Simulation summary

Task: estimate the DFT (r2SCAN) result for Nb₃CoNi₄Si₄ [Pm, no. 6].
Answer: average DOS within approximately ±0.4 eV of the Fermi level 0.673 states/eV per atom

Q: What does WC give for Pt2Ge [Pnma]?
A: The average DOS within approximately ±0.4 eV of the Fermi level is 0.254 states/eV per atom.

Task: estimate the optB86b-vdW result for Pb₄AlRuTa₂O₁₂ [I4/mmm, no. 139] (remark: doubtful).
Answer: average DOS within approximately ±0.4 eV of the Fermi level 0.201 states/eV per atom and DOS spin polarization near EF -63.29 %

Task: estimate the r2SCAN+rVV10 result for NbW₃Se₄Te₄ [P3m1, no. 156].
Answer: average DOS within approximately ±0.4 eV of the Fermi level 0.228 states/eV per atom

Q: What does DFT (r2SCAN) give for WMoN2 [P3m1] (+2% biaxial strain in the (0001) plane, other dimensions held)?
A: The average DOS within approximately ±0.4 eV of the Fermi level is 0.376 states/eV per atom.

Q: What does optB88-vdW give for Ge₂Sc₂Te₅ [P3̄m1, no. 164] (P3̄m1 ordered phase, 0% dissimilar pairs)?
A: The average DOS within approximately ±0.4 eV of the Fermi level is 0.525 states/eV per atom.

Q: What does DFT-PBEsol give for RuNi5Cu2Al8 [Cmmm]?
A: The average DOS within approximately ±0.4 eV of the Fermi level is 0.376 states/eV per atom.

Q: What does AM05 give for Fe₁₂Pt₃Pd [I4/mmm, no. 139] (uniaxial strain ε = +2% along [001])?
A: The average DOS within approximately ±0.4 eV of the Fermi level is 1.153 states/eV per atom, the DOS spin polarization near EF is -39.09 % and the maximum spin magnetic moment on a single atom is 2.632 μB.

Task: estimate the DFT-PBE result for HfTaO4 [P21/c] (remark: doubtful).
Answer: average DOS within approximately ±0.4 eV of the Fermi level 0.469 states/eV per atom

Task: estimate the DFT-PBEsol result for Pt2Al9 [P21/c] (+2.25% biaxial strain in the (001) plane).
Answer: average DOS within approximately ±0.4 eV of the Fermi level 0.286 states/eV per atom and mean in-plane stress σ∥ (positive = tensile) 4.448 GPa

Task: estimate the DFT-PBEsol result for ordered CoAs₀.₅Sb₀.₅ [Cm, no. 8].
Answer: average DOS within approximately ±0.4 eV of the Fermi level 0.644 states/eV per atom

Task: estimate the DFT (r2SCAN) result for LaThW₂B₈ [Amm2, no. 38] ((001)-plane biaxial strain: -0.75%).
Answer: average DOS within approximately ±0.4 eV of the Fermi level 0.229 states/eV per atom, elastic strain energy 1.985 meV per atom and mean in-plane stress σ∥ (positive = tensile) -3.893 GPa

Task: estimate the DFT-PBE result for Nb₂CN [I4/mmm, no. 139].
Answer: average DOS within approximately ±0.4 eV of the Fermi level 0.451 states/eV per atom and ΔE relative to the P4/nmm configuration -6.422 meV per atom

Q: What does DFT-PBE give for PtNi₃ [R3̄m, no. 166] (spin polarisation off) (remark: doubtful)?
A: The average DOS within approximately ±0.4 eV of the Fermi level is 1.983 states/eV per atom.

Q: What does DFT-PBEsol give for Zr₄Fe₆AlSb [P3̄m1, no. 164] (spin polarisation off)?
A: The average DOS within approximately ±0.4 eV of the Fermi level is 1.452 states/eV per atom and the total energy with respect to the ferromagnetically initialised solution is 200.3 meV per Fe atom.

Q: What does AM05 give for TaMo₃S₆Se₂ [Imm2, no. 44] (uniaxial strain ε = -1% along [100]) (remark: doubtful)?
A: The average DOS within approximately ±0.4 eV of the Fermi level is 0.237 states/eV per atom.